HISS run on cubic ScZn3 intermetallic (space group Fm-3m, #225) finished: electronic density of states near the Fermi level (within about 0.2 eV) = 0.242 states/eV per atom, Fermi-surface average of vF = 9.942 10⁵ m/s
LDA run on beta-TeO3, -3% equibiaxial strain in (0001), other strain components zero finished: strain energy = 14.37 meV atom⁻¹, average in-plane stress (σxx + σyy)/2 (tensile > 0) = -7.434 GPa
rev-vdW-DF2 run on rhombohedral copper indium tin antimonide Cu2InSnSb2 (space group R3m, #160) finished: formation enthalpy = 0.10 eV atom⁻¹
vdW-DF2 run on tetragonal Mg3Pd2Cu intermetallic (space group P4/mmm, #123) (remark: without LO-TO splitting) finished: highest optical phonon frequency at Γ = 253 cm⁻¹
PET-MAD-S 1.6 (machine-learned potential) run on monoclinic hafnium zirconium tantalum silicide HfZrTa2Si2 (space group Cm, #8) finished: atomic volume = 17.3 Å3/atom
HSE06 run on trigonal WMo5 intermetallic (space group P-3m1, #164) finished: atomic volume = 15.5 Å3/atom
PET-OMat-S (machine-learned potential) run on rhombohedral Al3In2P2Sb3 (space group R3m, #160) finished: elastic constant C44 = 23.75 GPa, Poisson's ratio (Voigt–Reuss–Hill average) = 0.281, empirically predicted hardness HV = 3.927 GPa, longitudinal sound speed in the polycrystalline material = 4.465 km s⁻¹, transverse elastic wave velocity in the polycrystal = 2.463 km s⁻¹, Debye temperature (elastic) = 267.3 K
PBEsol run on rhombohedral HfTeH2 (space group R3m, #160) (remark: doubtful: the gap is so narrow that the bands may be inverted) finished: hole eff. mass (directional harmonic avg.) = 0.245 m0
TPSS run on hexagonal VSn intermetallic (space group P6/mmm, #191) finished: electronic density of states near the Fermi level (within about 0.2 eV) = 0.858 states/eV per atom
LDA run on CdV2Te4 (space group C2/m) finished: magnetization M = 0.57 μ_B/atom
r2SCAN+D3(BJ) run on monoclinic lithium indium oxide Li5InO4 (space group C2/m, #12) (remark: doubtful: it includes the strain energy of another functional's geometry) finished: formation enthalpy = -1.93 eV atom⁻¹
r²SCAN run on KHBr2 (space group I4/mcm) finished: hole eff. mass (directional harmonic avg.) = 1.069 m0
LDA run on rhombohedral AlScSb2S6 (space group R3m, #160) finished: electron band mass = 0.60 m0
PBEsol+D3(BJ) run on orthorhombic ordered AlAs0.2Sb0.8 (space group Imm2, #44), pressurized to 1 GPa finished: computed Eg^dir = 0.896 eV
PBEsol+DMFT run on orthorhombic yttrium nickel boride YNiB2 (space group Amm2, #38), uniaxial [100] strain of +0.75% finished: maximum long-time d-shell magnetic moment in the paramagnetic phase = 0.070 μB, largest instantaneous d-electron local moment = 1.072 μB, quasiparticle mass renormalisation = 1.098
r2SCAN+rVV10 run on trigonal hafnium zirconium platinum selenide HfZrPtSe6 (space group P3m1, #156) finished: lattice parameter a = 3.745 Å, length of lattice vector c = 17.87 Å, density ρ = 7.181 g/cm³, average distance from each atom to its closest neighbor = 2.623 Å
LDA run on cubic ordered Mg0.25Zn0.75Te (space group P-43m, #215), (110)-plane biaxial strain: +3% finished: strain energy = 13.28 meV atom⁻¹, average in-plane stress (σxx + σyy)/2 (tensile > 0) = 2.397 GPa
PBEsol run on CaLa2ZrO6 (space group R3) finished: density ρ = 5.696 g/cm³, average distance from each atom to its closest neighbor = 2.172 Å, lattice parameter a = 5.893 Å, mean Zr-site bond distance (CN = 6) = 2.106 Å
r²SCAN run on NiSn (space group Cmcm) finished: formation enthalpy = -0.10 eV atom⁻¹; vs experiment: NiSn (phase not stated): formation enthalpy = -0.325 eV/atom (298 K)
PBEsol run on CdAu2Al (space group P4/mmm) finished: electronic density of states near the Fermi level (within about 0.2 eV) = 0.257 states/eV per atom, Fermi-surface average of vF = 11.75 10⁵ m/s, Voigt–Reuss–Hill shear modulus = 20.07 GPa, E_VRH = 57.09 GPa, elastic constant C11 = 134.1 GPa, elastic constant C12 = 103.5 GPa
rVV10 run on P2Te3 (space group C2/m) finished: formation enthalpy = 0.15 eV atom⁻¹
HSE06 run on β-Sn, uniaxially strained by +1.5% along [100], zero transverse strain finished: computed VBM–CBM gap = 0.00 eV; vs experiment: unstrained Sn (I41/amd): band gap = 0 eV (a metal, no gap)
r²SCAN run on trigonal Ga3NAs2 (space group P3m1, #156) finished: electronic density of states near the Fermi level (within about 0.2 eV) = 0.080 states/eV per atom
EAM (force field) run on orthorhombic Ti5AlMo3Ni3 intermetallic (space group Cmm2, #35) finished: K0 = 129 GPa